DFT results

Formula, Symmetry, Method, Result
orthorhombic B₃AlP₃Sb, Amm2, DFT-PBE, lowest optical phonon at the zone centre (negative if imaginary) 69.07 cm⁻¹
rhombohedral ordered Sn₀.₂₅Si₀.₇₅, R3m, SCAN, calculated band gap 0.41 eV